Relaxed structures from a DFT study of N on O's site near the interface of Al2O3 on GaN(0001)

They can include metastable forms and reference structures, such as a clean host or a free molecule. Learned potentials proposed many of the starting structures, and made any amorphous part.

A periodic cell (Al52Ga75H4N76O78, charge -1), relaxed in r2SCAN:
285
Lattice="11.4785 0 0 -0.4415 11.47 0 -0.3313 -0.3754 23.6772" pbc="T T T"
N 7.846 5.506 0.037
N 8.73 2.466 0.086
N 2.517 4.031 0.093
N 10.937 4.808 0.108
N 0.761 10.129 0.07
N 6.506 0.187 0.225
N 0.321 1.717 0.247
N 4.732 6.281 0.188
N 1.657 7.087 0.249
N 6.931 8.572 0.15
N 3.854 9.387 0.178
N 10.015 7.849 0.297
N 9.122 10.906 0.284
Ga 5.122 1.496 0.653
Ga 2.139 2.224 0.725
Ga 7.343 3.738 0.651
Ga 8.272 0.751 0.837
Ga 10.448 3.033 0.761
Ga 4.301 4.483 0.761
Ga 1.203 5.263 0.794
Ga 9.559 6.018 0.794
Ga 6.543 6.762 0.77
Ga 3.457 7.594 0.815
Ga 0.313 8.386 0.826
Ga 5.628 9.843 0.809
Ga 2.51 10.66 0.751
Ga 10.927 11.365 0.818
Ga 8.655 9.106 0.88
N 5.162 1.455 2.659
N 2.094 2.224 2.696
N 10.479 2.992 2.723
N 7.379 3.74 2.667
N 4.291 4.505 2.725
N 1.208 5.281 2.743
N 6.515 6.801 2.733
N 2.518 10.641 2.72
N 8.263 0.708 2.772
N 9.594 6.03 2.751
N 3.416 7.579 2.756
N 0.332 8.347 2.768
N 8.699 9.106 2.808
N 5.623 9.868 2.754
N 10.926 11.392 2.76
Ga 3.414 0.953 3.348
Ga 5.625 3.225 3.326
Ga 6.484 0.199 3.358
Ga 0.331 1.717 3.361
Ga 8.706 2.499 3.366
Ga 2.531 3.997 3.366
Ga 10.922 4.766 3.384
Ga 7.823 5.508 3.354
Ga 4.746 6.289 3.355
Ga 1.651 7.061 3.39
Ga 10.036 7.818 3.385
Ga 6.933 8.584 3.4
Ga 3.847 9.373 3.37
Ga 0.772 10.128 3.403
Ga 9.151 10.899 3.399
N 6.501 0.189 5.314
N 3.409 0.945 5.309
N 0.329 1.703 5.322
N 8.723 2.478 5.327
N 5.629 3.231 5.292
N 2.525 3.995 5.327
N 10.926 4.759 5.341
N 7.831 5.524 5.311
N 4.744 6.3 5.312
N 1.647 7.053 5.341
N 10.043 7.817 5.34
N 6.948 8.597 5.346
N 3.85 9.365 5.324
N 0.765 10.114 5.348
N 9.164 10.89 5.349
Ga 5.172 1.455 5.948
Ga 4.304 4.508 5.924
Ga 11.371 -0.076 5.991
Ga 8.27 0.69 5.964
Ga 2.088 2.209 5.973
Ga 10.491 2.972 5.978
Ga 7.39 3.745 5.954
Ga 1.208 5.271 5.987
Ga 9.592 6.032 5.965
Ga 6.516 6.804 5.951
Ga 3.417 7.575 5.95
Ga 0.326 8.329 5.987
Ga 8.726 9.1 5.976
Ga 5.618 9.879 5.96
Ga 2.527 10.636 5.974
N -0.09 -0.094 7.946
N 8.28 0.674 7.918
N 5.165 1.453 7.895
N 2.085 2.201 7.934
N 10.505 2.956 7.937
N 7.401 3.744 7.906
N 4.309 4.515 7.87
N 9.59 6.025 7.916
N 6.53 6.82 7.897
N 3.416 7.577 7.899
N 0.332 8.316 7.941
N 8.749 9.096 7.927
N 5.62 9.888 7.908
N 2.518 10.63 7.922
N 1.204 5.265 7.957
Ga 8.725 2.456 8.545
Ga 5.624 3.233 8.512
Ga 2.564 3.982 8.531
Ga 4.76 6.305 8.492
Ga 6.963 8.622 8.526
Ga 3.852 9.369 8.54
Ga 6.501 0.208 8.563
Ga 3.414 0.93 8.58
Ga 0.334 1.67 8.623
Ga 10.889 4.753 8.576
Ga 7.828 5.532 8.567
Ga 1.666 7.062 8.573
Ga 10.049 7.792 8.588
Ga 0.774 10.087 8.616
Ga 9.18 10.883 8.586
N 5.625 3.244 10.441
N 4.777 6.322 10.414
N 6.482 0.258 10.509
N 3.396 0.918 10.533
N 8.735 2.456 10.48
N 2.601 3.975 10.486
N 10.866 4.746 10.546
N 7.8 5.532 10.53
N 10.054 7.754 10.538
N 6.973 8.672 10.458
N 3.844 9.381 10.476
N 9.206 10.889 10.532
N 0.334 1.631 10.612
N 1.694 7.033 10.553
N 0.786 10.019 10.577
Ga 1.221 5.215 10.979
Ga 10.473 2.929 11.14
Ga 7.387 3.715 11.066
Ga 4.376 4.556 11.066
Ga 6.504 6.876 11.095
Ga 3.486 7.595 11.083
Ga 8.761 9.111 11.105
Ga 5.617 9.935 11.078
Ga 8.275 0.675 11.189
Ga 5.133 1.514 11.183
Ga 2.115 2.207 11.169
Ga 2.524 10.606 11.216
Ga 9.527 6.02 11.284
Ga 0.326 8.234 11.252
Ga -0.52 11.27 11.315
H 8.321 0.635 12.724
O 1.12 5.009 12.8
O 7.324 3.317 12.882
O 4.823 4.768 12.9
O 6.588 7.405 12.857
O 3.917 7.531 12.876
O 9.069 8.97 12.929
O 5.307 10.056 12.883
O 4.768 1.909 12.981
O 1.86 2.428 12.998
O 10.417 2.984 13.071
O 9.03 6.12 13.128
O 0.216 7.825 13.138
O -0.263 10.711 13.108
O 2.529 10.815 13.084
Al 8.153 7.677 13.697
Al 5.637 3.281 13.771
Al 0.547 3.571 13.763
Al 5.301 8.45 13.82
Al 8.753 2.862 13.894
Al 4.091 6.077 13.877
Al 0.868 6.365 13.902
Al 4.128 10.982 13.979
Al 10.551 9.197 14.096
Al 1.117 11.089 14.33
Al 2.917 2.357 14.45
O 2.477 6.165 14.684
O 8.698 1.313 14.792
O -0.24 5.219 14.797
Al 9.362 5.721 14.915
O 6.948 8.657 14.867
O 4.158 3.584 14.973
O 4.251 9.467 14.973
O 5.617 0.46 15.052
O 5.07 6.869 15.084
O 9.587 7.615 15.084
O 3.148 0.695 15.154
O 8.979 4.014 15.153
O 0.691 9.534 15.197
O 0.454 0.739 15.267
O 6.68 2.952 15.258
O 1.426 3.103 15.284
O 9.447 10.253 15.255
Al 10.173 0.509 15.492
Al 7.089 1.159 15.671
O 7.525 5.925 15.686
Al 7.963 9.649 15.989
Al 6.497 7.321 16.143
Al 7.512 4.19 16.31
Al 2.54 6.521 16.41
Al 4.576 0.846 16.532
Al 0.667 2.073 16.634
Al -0.058 5.177 16.594
Al 4.368 3.97 16.701
O 0.802 6.711 16.694
Al 4.099 9.207 16.665
O 7.353 11.128 16.665
O 2.678 8.211 16.805
Al 0.937 8.809 16.8
O 10.36 1.605 16.877
O 9.789 5.779 16.884
Al 9.522 7.54 17.081
O 7.906 8.237 17.073
O 6.193 1.419 17.269
O 3.869 2.377 17.261
O 5.942 4.51 17.374
O 3.227 5.224 17.368
O 5.322 8.08 17.37
O 10.712 8.808 17.364
O 0.292 3.734 17.489
O 3.978 10.772 17.489
O 8.586 3.747 17.791
O 1.605 1.457 18.052
Al 7.207 0.397 18.214
Al 9.484 2.265 18.242
O 1.498 9.775 18.371
Al 9.07 5.269 18.699
Al 3.308 2.319 18.937
O 9.593 7.042 18.931
Al 10.309 9.481 18.946
Al 1.585 -0.041 19.006
O -0.658 11.157 18.963
O 8.415 1.223 19.052
Al 5.024 7.698 19.074
Al 5.883 4.621 19.195
Al 0.41 3.601 19.332
O 8.689 9.838 19.304
O 5.895 10.752 19.284
O 2.215 3.713 19.38
Al 2.915 5.376 19.376
O 4.632 6.012 19.399
O 1.607 6.661 19.419
Al 4.095 10.661 19.4
O 10.714 4.949 19.487
O 3.685 8.82 19.472
O 3.373 0.594 19.564
O 10.746 2.282 19.551
Al 1.843 8.475 19.632
O 4.84 3.236 19.679
O 7.523 5.15 19.713
Al -0.307 6.707 19.799
Al 7.139 9.645 19.849
O 6.424 8.088 19.99
O -0.012 8.524 19.976
Al 10.945 0.722 20.345
N 1.182 0.019 21.059
O 0.568 3.691 21.323
O 3.021 5.203 21.315
O 3.841 10.673 21.341
O 6.726 2.057 21.408
O 1.911 8.768 21.443
O 9.571 0.677 21.521
O 5.78 4.782 21.547
Al 2.981 0.526 21.643
O 3.396 2.32 21.557
Al 5.235 2.926 21.553
O 8.965 3.857 21.566
Al 7.585 5.136 21.637
O 10.741 6.356 21.552
O 7.235 9.791 21.633
O 7.983 6.935 21.733
Al 8.378 2.119 21.84
O 4.758 7.672 21.773
O 10.023 9.281 21.803
Al 0.378 9.728 21.788
Al 2.248 3.685 21.875
Al 10.606 4.549 21.884
Al 6.587 8.098 21.887
Al 4.465 5.918 22.005
Al 3.571 9.036 21.988
Al 9.59 7.556 22.144
Al 8.762 10.497 22.127
H 6.214 -0.208 22.881
H 0.012 1.285 22.907
H 1.314 6.735 22.906
N 3.042 0.541 23.656
N 5.239 2.879 23.66

A periodic cell (Al52Ga75H4N76O78, net moment 1 μB), relaxed in r2SCAN:
285
Lattice="11.4785 0 0 -0.4415 11.47 0 -0.3313 -0.3754 23.6772" pbc="T T T"
N 3.437 0.898 0.011
N 7.862 5.493 0.046
N 8.745 2.454 0.121
N 2.528 4.006 0.075
N 10.956 4.778 0.129
N 0.789 10.066 0.067
N 6.541 0.172 0.243
N 0.342 1.681 0.202
N 4.747 6.267 0.181
N 6.96 8.553 0.157
N 3.899 9.366 0.189
N 1.681 7.057 0.261
N 10.039 7.821 0.308
N 9.155 10.889 0.288
Ga 5.171 1.49 0.698
Ga 2.162 2.201 0.715
Ga 7.358 3.736 0.686
Ga 10.478 3.004 0.781
Ga 4.315 4.465 0.756
Ga 1.227 5.236 0.806
Ga 9.575 5.993 0.814
Ga 6.558 6.747 0.78
Ga 3.478 7.574 0.826
Ga 5.665 9.827 0.831
Ga 2.541 10.628 0.752
Ga 10.966 11.329 0.809
Ga 8.302 0.729 0.861
Ga 0.335 8.342 0.856
Ga 8.681 9.082 0.893
N 5.189 1.442 2.682
N 2.112 2.202 2.683
N 10.503 2.969 2.73
N 7.398 3.727 2.685
N 4.307 4.488 2.72
N 1.228 5.259 2.749
N 6.532 6.785 2.739
N 2.54 10.621 2.717
N 10.953 11.371 2.749
N 8.289 0.689 2.786
N 9.612 6.009 2.763
N 3.436 7.562 2.762
N 0.351 8.323 2.785
N 8.722 9.089 2.815
N 5.647 9.853 2.768
Ga 3.433 0.934 3.35
Ga 5.642 3.216 3.344
Ga 6.509 0.182 3.378
Ga 0.354 1.694 3.367
Ga 8.727 2.482 3.381
Ga 2.55 3.975 3.369
Ga 10.943 4.746 3.395
Ga 7.84 5.495 3.371
Ga 4.763 6.271 3.363
Ga 1.673 7.039 3.403
Ga 10.054 7.798 3.401
Ga 6.954 8.567 3.413
Ga 3.868 9.356 3.379
Ga 0.795 10.108 3.409
Ga 9.179 10.881 3.408
N 6.518 0.177 5.326
N 3.423 0.931 5.309
N 0.346 1.687 5.324
N 8.738 2.465 5.336
N 5.644 3.22 5.303
N 2.54 3.979 5.327
N 10.941 4.744 5.347
N 7.847 5.511 5.322
N 4.759 6.286 5.316
N 1.663 7.036 5.349
N 10.059 7.802 5.349
N 3.866 9.352 5.33
N 6.964 8.584 5.354
N 0.782 10.1 5.352
N 9.182 10.876 5.354
Ga 4.316 4.495 5.933
Ga 11.389 -0.091 5.997
Ga 8.287 0.676 5.973
Ga 5.186 1.443 5.954
Ga 2.103 2.195 5.979
Ga 10.507 2.958 5.985
Ga 7.405 3.733 5.964
Ga 1.223 5.255 5.994
Ga 9.609 6.018 5.974
Ga 6.529 6.791 5.958
Ga 3.431 7.562 5.956
Ga 0.342 8.315 5.993
Ga 8.743 9.087 5.983
Ga 5.633 9.866 5.969
Ga 2.543 10.624 5.979
N 8.289 0.664 7.926
N 5.173 1.445 7.9
N 2.094 2.192 7.939
N 10.515 2.946 7.944
N 7.411 3.733 7.914
N 4.315 4.506 7.876
N 9.604 6.014 7.923
N 6.541 6.81 7.902
N 3.425 7.568 7.903
N 0.344 8.305 7.945
N 8.761 9.085 7.932
N 5.63 9.88 7.915
N 2.529 10.621 7.926
N -0.079 -0.104 7.95
N 1.214 5.255 7.962
Ga 5.631 3.226 8.514
Ga 2.571 3.974 8.538
Ga 4.768 6.297 8.492
Ga 6.975 8.613 8.526
Ga 3.861 9.358 8.543
Ga 6.507 0.201 8.569
Ga 3.423 0.922 8.582
Ga 0.343 1.661 8.625
Ga 8.736 2.446 8.55
Ga 10.902 4.742 8.583
Ga 7.84 5.524 8.567
Ga 1.676 7.051 8.578
Ga 10.062 7.782 8.59
Ga 0.786 10.077 8.616
Ga 9.191 10.874 8.587
N 5.627 3.244 10.444
N 4.78 6.32 10.413
N 6.477 0.258 10.521
N 3.397 0.913 10.537
N 8.74 2.447 10.488
N 2.602 3.972 10.495
N 7.811 5.529 10.53
N 10.064 7.748 10.542
N 6.983 8.666 10.458
N 3.852 9.372 10.48
N 9.212 10.883 10.533
N 0.336 1.625 10.615
N 10.875 4.739 10.557
N 1.698 7.024 10.561
N 0.795 10.012 10.578
Ga 1.225 5.21 10.998
Ga 10.477 2.923 11.145
Ga 7.392 3.713 11.052
Ga 4.376 4.557 11.064
Ga 6.508 6.868 11.081
Ga 3.49 7.587 11.088
Ga 8.77 9.106 11.1
Ga 5.626 9.926 11.07
Ga 8.277 0.666 11.189
Ga 5.124 1.522 11.189
Ga 2.114 2.203 11.166
Ga 2.532 10.599 11.207
Ga 9.535 6.016 11.28
Ga 0.335 8.229 11.251
Ga -0.513 11.264 11.305
H 8.312 0.605 12.722
O 1.116 5.014 12.829
O 6.585 7.387 12.845
O 7.319 3.344 12.874
O 4.811 4.798 12.898
O 3.897 7.521 12.888
O 9.074 8.961 12.929
O 5.323 10.021 12.881
O 4.707 1.985 12.975
O 1.844 2.424 12.995
O 10.417 2.998 13.086
O 9.043 6.129 13.14
O 0.221 7.835 13.149
O -0.25 10.702 13.101
O 2.549 10.808 13.085
Al 5.621 3.332 13.749
Al 8.145 7.668 13.674
Al 0.559 3.56 13.773
Al 5.301 8.41 13.807
Al 8.748 2.908 13.885
Al 4.059 6.074 13.903
Al 0.858 6.372 13.922
Al 4.146 10.92 13.964
Al 10.57 9.192 14.078
Al 1.138 11.093 14.315
Al 2.949 2.361 14.407
O 2.454 6.188 14.731
O 8.681 1.339 14.754
O -0.254 5.248 14.843
Al 9.371 5.743 14.918
O 6.966 8.634 14.854
O 5.58 0.486 14.997
O 4.146 3.623 14.972
O 4.267 9.44 14.978
O 5.081 6.865 15.078
O 9.63 7.635 15.105
O 3.122 0.71 15.168
O 0.469 0.751 15.209
O 6.665 2.988 15.226
O 8.974 4.037 15.171
O 0.704 9.557 15.217
O 9.454 10.267 15.222
O 1.445 3.111 15.295
Al 10.186 0.523 15.375
Al 7.056 1.188 15.59
O 7.543 5.966 15.672
Al 7.97 9.655 15.931
Al 6.501 7.337 16.134
Al 7.462 4.242 16.277
Al 4.536 0.857 16.492
Al 2.488 6.527 16.462
Al 0.691 2.036 16.606
Al -0.092 5.174 16.642
O 7.27 11.103 16.562
Al 4.334 3.98 16.7
Al 4.106 9.191 16.667
O 10.365 1.57 16.788
O 0.769 6.694 16.791
O 2.664 8.223 16.836
Al 0.953 8.913 16.851
O 9.767 5.839 16.958
Al 9.579 7.615 17.038
O 7.951 8.3 17.092
O 6.175 1.459 17.207
O 3.836 2.382 17.256
O 5.912 4.543 17.351
O 3.198 5.218 17.397
O 5.345 8.077 17.365
O 10.728 8.899 17.427
O 0.163 3.665 17.484
O 4.018 10.775 17.463
O 8.507 3.841 17.763
Al 9.523 2.459 18.015
Al 7.145 0.362 18.076
O 1.549 1.423 18.093
O 1.525 9.802 18.42
O 8.506 1.176 18.743
Al 9.062 5.365 18.704
Al 3.317 2.321 18.944
O 9.661 7.194 19.005
Al 1.559 -0.035 19.118
Al 5.064 7.693 19.072
Al 10.296 9.357 19.092
Al 5.887 4.646 19.177
O -0.63 11.076 19.223
O 5.928 10.796 19.267
Al 0.335 3.492 19.356
O 2.167 3.678 19.383
O 10.71 4.964 19.448
Al 2.92 5.337 19.374
O 4.638 6.02 19.403
O 1.646 6.649 19.431
O 3.741 8.834 19.443
O 8.704 10.129 19.401
Al 4.114 10.673 19.368
O 10.567 2.234 19.456
O 3.45 0.618 19.555
Al 1.923 8.46 19.639
Al 9.877 0.53 19.681
O 4.827 3.275 19.664
O 7.527 5.197 19.709
Al -0.229 6.675 19.83
O 6.494 8.095 19.949
Al 7.129 9.68 19.874
O 0.081 8.5 20.078
N 1.593 -0.322 21.096
O 6.741 2.086 21.35
O 0.537 3.621 21.306
O 3.033 5.167 21.307
O 3.965 10.639 21.342
O 9.347 0.641 21.416
Al 5.251 2.95 21.549
O 5.795 4.779 21.547
O 2.025 8.643 21.466
O 3.432 2.307 21.567
O 8.962 3.856 21.585
O 10.772 6.315 21.569
O 7.237 9.762 21.646
Al 3.191 0.502 21.73
Al 7.594 5.126 21.652
O 8.006 6.915 21.734
O 4.82 7.648 21.748
O 10.014 9.243 21.774
Al 0.438 9.532 21.802
Al 8.352 2.136 21.914
Al 2.239 3.655 21.853
Al 10.61 4.511 21.922
Al 6.623 8.071 21.898
Al 4.471 5.903 22
Al 3.652 9.01 22.01
Al 8.764 10.479 22.145
Al 9.61 7.512 22.162
H 6.243 -0.227 22.899
H -0.018 1.294 22.858
H 1.345 6.707 22.918
N 5.269 2.865 23.662

A periodic cell (Al52Ga75H4N76O78, charge +1), relaxed in r2SCAN:
285
Lattice="11.4785 0 0 -0.4415 11.47 0 -0.3313 -0.3754 23.6772" pbc="T T T"
N 8.753 2.443 0.149
N 2.551 3.985 0.054
N 7.886 5.474 0.061
N 6.981 8.562 0.137
N 0.802 10.027 0.106
N 6.549 0.165 0.224
N 0.345 1.659 0.231
N 10.977 4.74 0.169
N 4.765 6.276 0.162
N 3.92 9.365 0.177
N 1.7 7.034 0.271
N 10.05 7.788 0.335
N 9.181 10.875 0.317
Ga 5.153 1.462 0.653
Ga 2.155 2.183 0.714
Ga 7.367 3.721 0.704
Ga 4.324 4.473 0.746
Ga 10.494 2.968 0.81
Ga 1.251 5.214 0.819
Ga 9.594 5.964 0.845
Ga 6.578 6.752 0.769
Ga 3.491 7.572 0.822
Ga 5.682 9.822 0.828
Ga 2.549 10.61 0.754
Ga 10.993 11.312 0.841
Ga 8.309 0.711 0.869
Ga 0.348 8.309 0.882
Ga 8.701 9.066 0.902
N 5.181 1.43 2.645
N 2.117 2.193 2.68
N 7.393 3.714 2.686
N 4.311 4.482 2.703
N 6.536 6.779 2.727
N 2.545 10.611 2.712
N 8.286 0.676 2.789
N 10.504 2.951 2.751
N 1.237 5.243 2.755
N 9.614 5.99 2.782
N 3.441 7.554 2.755
N 0.355 8.303 2.803
N 8.725 9.075 2.821
N 5.651 9.844 2.76
N 10.958 11.355 2.773
Ga 3.434 0.924 3.345
Ga 5.634 3.2 3.331
Ga 6.502 0.175 3.367
Ga 0.36 1.68 3.377
Ga 8.724 2.469 3.385
Ga 2.558 3.961 3.371
Ga 10.949 4.729 3.405
Ga 7.835 5.485 3.374
Ga 4.767 6.265 3.356
Ga 1.682 7.023 3.408
Ga 10.055 7.783 3.41
Ga 6.956 8.558 3.412
Ga 3.873 9.346 3.376
Ga 0.802 10.091 3.415
Ga 9.178 10.868 3.412
N 6.505 0.171 5.314
N 3.418 0.922 5.302
N 0.342 1.679 5.329
N 8.726 2.458 5.336
N 5.632 3.21 5.29
N 2.537 3.969 5.325
N 7.834 5.503 5.322
N 4.752 6.277 5.309
N 1.662 7.025 5.35
N 3.861 9.341 5.324
N 10.936 4.735 5.352
N 10.051 7.793 5.354
N 6.954 8.576 5.351
N 0.78 10.088 5.352
N 9.172 10.868 5.355
Ga 5.177 1.436 5.949
Ga 4.311 4.488 5.929
Ga 8.274 0.668 5.965
Ga 2.099 2.185 5.976
Ga 10.497 2.947 5.979
Ga 7.39 3.724 5.958
Ga 1.218 5.245 5.989
Ga 9.598 6.008 5.969
Ga 6.517 6.785 5.956
Ga 3.427 7.553 5.955
Ga 0.338 8.303 5.987
Ga 8.732 9.078 5.978
Ga 5.624 9.861 5.962
Ga 2.539 10.613 5.971
Ga 10.941 11.368 5.987
N -0.092 -0.113 7.938
N 8.269 0.66 7.916
N 5.16 1.443 7.894
N 2.083 2.185 7.937
N 10.494 2.939 7.937
N 7.386 3.728 7.91
N 4.301 4.502 7.873
N 9.583 6.008 7.917
N 6.516 6.809 7.901
N 3.411 7.563 7.905
N 0.331 8.297 7.938
N 8.74 9.079 7.926
N 5.613 9.878 7.909
N 2.519 10.613 7.916
N 1.199 5.248 7.957
Ga 8.712 2.441 8.537
Ga 5.609 3.22 8.517
Ga 2.556 3.971 8.525
Ga 4.748 6.29 8.496
Ga 6.952 8.612 8.518
Ga 3.848 9.354 8.54
Ga 6.49 0.197 8.563
Ga 3.414 0.91 8.568
Ga 0.322 1.653 8.601
Ga 10.884 4.737 8.562
Ga 7.815 5.52 8.551
Ga 1.66 7.044 8.569
Ga 10.046 7.78 8.569
Ga 0.776 10.07 8.596
Ga 9.174 10.871 8.562
N 4.748 6.312 10.425
N 6.453 0.26 10.516
N 3.388 0.899 10.523
N 8.704 2.449 10.478
N 5.592 3.24 10.456
N 2.575 3.971 10.484
N 10.845 4.737 10.537
N 7.771 5.531 10.514
N 10.041 7.753 10.521
N 6.949 8.671 10.454
N 3.831 9.37 10.48
N 9.19 10.885 10.503
N 0.305 1.621 10.592
N 1.674 7.017 10.558
N 0.782 10.008 10.556
Ga 7.359 3.716 11.044
Ga 1.193 5.204 10.982
Ga 2.095 2.186 11.098
Ga 10.442 2.92 11.11
Ga 4.341 4.552 11.075
Ga 6.475 6.876 11.068
Ga 3.459 7.59 11.081
Ga 8.743 9.112 11.058
Ga 5.596 9.938 11.082
Ga 8.256 0.66 11.173
Ga 5.101 1.515 11.191
Ga 9.504 6.021 11.224
Ga 0.313 8.23 11.23
Ga 2.51 10.593 11.208
Ga -0.537 11.253 11.262
H 8.301 0.575 12.701
O 1.059 4.979 12.82
O 6.503 7.415 12.842
O 1.869 2.368 12.928
O 7.28 3.36 12.873
O 4.737 4.773 12.94
O 3.845 7.557 12.894
O 9.017 8.98 12.891
O 5.264 10.079 12.895
O 4.678 1.963 13.011
O -0.28 10.636 13.046
O 10.387 3 13.062
O 8.958 6.151 13.075
O 0.191 7.818 13.127
O 2.5 10.815 13.09
Al 8.071 7.705 13.621
Al 0.585 3.451 13.657
Al 5.604 3.327 13.78
Al 5.233 8.472 13.803
Al 8.713 2.927 13.876
Al 4.035 6.108 13.887
Al 0.837 6.354 13.898
Al 10.528 9.187 14.011
Al 4.085 10.998 14.007
Al 2.988 2.321 14.338
Al 1.067 11.069 14.278
O 8.613 1.341 14.692
O 2.432 6.165 14.716
Al 9.345 5.747 14.784
O -0.322 5.386 14.878
O 6.926 8.66 14.857
O 0.366 0.821 14.994
O 9.583 7.648 15.002
O 4.249 9.495 15.007
O 5.562 0.522 15.068
O 4.167 3.515 15.053
O 5.034 6.881 15.093
O 3.125 0.699 15.167
O 6.691 3.028 15.242
O 1.45 3.135 15.189
O 8.973 4.073 15.158
O 0.622 9.551 15.236
O 9.407 10.269 15.197
Al 10.119 0.538 15.281
Al 7.04 1.239 15.616
O 7.558 6.013 15.698
Al 7.899 9.731 15.913
Al 6.456 7.354 16.117
Al 7.486 4.275 16.303
Al 0.606 2.084 16.405
Al 2.528 6.528 16.438
Al 4.514 0.904 16.552
O 7.281 11.182 16.598
O 10.292 1.635 16.664
Al -0.136 5.261 16.66
Al 4.1 9.228 16.696
Al 4.329 3.934 16.766
O 0.799 6.757 16.797
Al 9.521 7.688 16.782
O 2.688 8.224 16.813
Al 0.916 8.781 16.826
O 9.764 5.975 17.098
O 7.961 8.393 17.101
O 6.2 1.532 17.261
O 0.194 3.711 17.417
O 5.927 4.543 17.376
O 3.221 5.234 17.412
O 5.361 8.114 17.373
O 3.835 2.367 17.454
O 10.679 8.805 17.491
O 4.01 10.815 17.528
O 1.384 1.178 17.646
O 8.559 3.864 17.777
Al 9.558 2.452 18.001
Al 7.206 0.464 18.125
O 1.473 9.731 18.376
Al 1.716 -0.031 18.741
O 8.643 1.134 18.817
Al 9.101 5.407 18.76
Al 5.127 7.735 19.096
Al 3.532 2.391 19.223
Al 5.961 4.688 19.192
Al 10.142 8.878 19.181
Al 0.399 3.542 19.299
O 2.227 3.655 19.349
O 6.005 10.843 19.284
O 10.688 2.245 19.375
O 10.782 4.988 19.417
Al 2.966 5.355 19.358
O 4.699 6.045 19.41
O 9.633 7.178 19.351
O 3.763 8.854 19.431
Al 4.162 10.676 19.411
O 3.271 0.572 19.538
O 1.688 6.645 19.464
O 8.995 10.208 19.463
O 4.993 3.287 19.745
O 7.577 5.212 19.74
Al 1.944 8.464 19.656
Al 10.103 0.593 19.821
O 6.592 8.189 19.908
Al 7.288 9.77 19.853
O 0.42 -0.023 19.996
Al -0.139 6.616 19.957
O 0.128 8.481 20.113
O 0.572 3.646 21.274
O 3.09 5.146 21.279
O 3.914 10.682 21.301
N 1.171 -0.177 21.362
O 6.791 2.054 21.377
O 3.418 2.282 21.406
O 9.432 0.665 21.479
O 2.046 8.671 21.473
Al 5.34 2.96 21.629
O 9.004 3.84 21.594
O 5.843 4.796 21.583
O 7.331 9.803 21.621
Al 3.001 0.471 21.655
Al 7.631 5.125 21.698
O 10.837 6.257 21.658
O 4.865 7.682 21.694
Al 2.258 3.655 21.844
O 8.014 6.908 21.759
O 10.024 9.169 21.802
Al 6.674 8.114 21.875
Al 0.42 9.514 21.854
Al 8.393 2.126 21.956
Al 10.65 4.461 21.985
Al 4.51 5.925 21.985
Al 3.672 9.034 22.006
Al 9.628 7.453 22.192
Al 8.852 10.48 22.186
H 6.272 -0.23 22.881
H 0.036 1.193 22.887
H 1.348 6.685 22.929
N 3.069 0.503 23.623
N 5.266 2.855 23.641
